Computed values

Formula, Symmetry, Case, Method, Remark, Room-temperature resistivity [micro-ohm cm]
Cu2Ir3La, P6/mmm, -, DFT (PBEsol), -, 41
Al8LaSc3, P3m1, -, DFT (PBEsol), -, 35
TiPtNi2, Cmcm, -, r2SCAN meta-GGA, -, 25
Hf3TaC4, I4/mmm, -, r2SCAN meta-GGA, -, 15
WV6Si, Pm-3, -, DFT (PBEsol), -, 64
BaPdInAl, R3m, -, DFT (PBEsol), -, 54
MoTiGeSi3, C2, -, r2SCAN meta-GGA, -, 34
Zr2CdN, R-3m, -, r2SCAN meta-GGA, -, 28
Au4PdIn, C2/m, -, r2SCAN meta-GGA, -, 8
Al4IrNi2Co, Pmmm, -, DFT (PBEsol), -, 11
Sn2CuSb, R-3m, on the lattice of AuSn2Sb, DFT (PBEsol), -, 26
SnCuZr, P-6m2, -, r2SCAN meta-GGA, doubtful, 132